Computed values

[HSE06 on r²SCAN geometries] diamond (Fd-3m) with 0.781% of the C atoms replaced by As (1.4×10²¹ cm⁻³), periodically repeated neutral dopants, lattice constants fixed at the undoped r2SCAN values, no SOC (remark: not checked against measurements): EF relative to the CB edge = 0.253 eV
[HSE06 on r²SCAN geometries] BP (F-43m) with S replacing 1.56% of the P atoms (6.7×10²⁰ cm⁻³), periodically repeated neutral dopants, lattice constants fixed at the undoped r2SCAN values, no SOC (remark: not checked against measurements): EF − E_CBM of the pure host at equal electron concentration with a homogeneous compensating background charge = 0.201 eV
[optB88-vdW//rev-vdW-DF2] Al(Me-amd)Cl2 on the Al-terminated NiAl(100) slab, Me-amd: N,N'-dimethylacetamidinate (remark: the same calculation in rev-vdW-DF2 missed its lab check): E_ads (negative if bound) = -3.62 eV, ΔEf (vs. Al(s), CH4(g), NH3(g), HCl(g), H2(g)) = -3.03 eV
[r²SCAN + transition-state theory with a kT/h prefactor] near-interface Ge dangling bond with two Si and one Ge back-bonds at SiO2 on strain-relaxed Si0.25Ge0.75(001), 0.9 Å into the Si0.25Ge0.75 from interface 1, total charge 0, reaction: Ge-H → H in one of that atom's back bonds (remark: one path at one site in one model; the products have a lower arrangement; the same calculation in HSE06 missed its lab check): log10(k_rev/s⁻¹) with zero-point energy correction at 125 °C = 10.6, log10(k_rev/s⁻¹) with zero-point energy correction at 400 °C = 11.8
[PBEsol on HSE06 geometries] θ-Al2O3 (C2/m, monoclinic), Mg-on-Al substitution neighboring a F-on-O substitution, charge -1, spin 1/2, on the O site with 3 Al at a mean 1.83 Å and the Al site with 6 O at a mean 1.93 Å, about C1 symmetry, nucleus: O with 3 Al at 1.77 to 1.80 Å, 1.77 Å from the atom with the most spin (remark: this charge is never the stable one): Fermi contact hyperfine coupling a_iso of ¹⁷O = -142 MHz, anisotropic part b of the ¹⁷O hyperfine interaction (A∥ = a_iso + 2b) = -9.62 MHz, ¹⁷O quadrupolar coupling constant CQ = 2.95 MHz, spin density integrated over the atom's Voronoi cell = 0.076 electrons
[DD-PBE0] oxygen vacancy (V_O) in amorphous indium scandium oxide with In:Sc = 5:1, site mean, EF set to the CBM, μ = ½E(O2) (remark: a learned potential made the glass; not checked against measurements; at some sites another trap is over 1 eV lower): E_f (q = 0) = 3.60 eV
[LAK on r²SCAN geometries] amorphous phase of In-Ga-Zn-O with 1:2:1 cation stoichiometry, O atom (bonded to 1 In and 2 Zn; 2.15 Å from the defect) at interstitial H (charge +1; as a hydroxyl; nearest metals Ga at 2.5 Å, In at 2.7 Å, In at 3.0 Å, Zn at 3.0 Å and Ga at 3.1 Å) (remark: such values missed their lab check; a learned potential made the glass): electric quadrupole coupling constant C_Q of the O-17 nucleus = 4.42 MHz
[HSE06 at r²SCAN's lattice] C (Fd-3m), O on C's site next to O on C's site, charge -1, Cs but nearly C2h symmetry, atom: the defect's O with the shorter distance to its nearest C, with 2 C as neighbours: Einstein frequency along the stiffest axis (all other atoms fixed) = 986 cm-1
[B3LYP-D4/C-PCM] the second transition state in the aqueous cleavage of the Si-O bond of SiF3-OSiH3 (a cluster model of SiO2) by water, 6 further explicit waters, in pure water, associative path; at this point: H transfer: r(Si–O_leaving) = 1.663 Å, magnitude of the imaginary vibrational frequency = 265 cm-1
[ωB97X-D3(BJ)] the transition state of the gas-phase protolysis Mo((CH3)3CN)2Cl2 + N2H4 → Mo((CH3)3CN)2(NH2NH)Cl + HCl, singlet path, step 2 of 2: d(H–Cl) for the bond formed by the reaction = 1.29 Å, H-Cl Mayer bond order (bond formed by the reaction) = 0.93
[r²SCAN+rVV10] H-free amorphous silicon oxycarbide with 9 at.% C (Si42C10O64 model), reaction Si-C + H2S → Si-SH + H-C of one molecule with one Si-C bond, at one 1.94 Å bond picked for a low transition state, with the attacked Si bonded to 3 O and 1 C, and the leaving C to 4 Si at angles of 106°, 110° and 114° to the bond, at the transition state (remark: the glass is a bond-switching model): magnitude of the imaginary frequency with all other glass atoms fixed = 493 cm-1, Si(attacked)–C(leaving) distance = 3.14 Å, d(Si–S) between the attacked atom and the S from the molecule = 2.23 Å, S–H distance (S from the molecule, H the transferred atom) = 1.40 Å, distance of the transferred hydrogen atom from the leaving carbon atom = 2.01 Å
[r2SCAN] Cd substituting for Al at the Σ7 (321)[-111] symmetric tilt grain boundary in fcc Al, 0 K tensile test normal to the grain boundary with no lateral cell relaxation, one Cd atom for every 0.30 nm² of boundary, 52-site bicrystal model measuring 4.9 Å in its narrowest direction with a boundary every 14 Å, original gauge length for strain taken as the clean bicrystal's length: d_Al–Al, most-stretched bond, at σ_max = 4.40 Å, largest free-volume sphere radius at peak stress, measured to the nearest nucleus = 2.3 Å, largest in-plane relative displacement of adjacent atoms at the maximum stress = 0.5 Å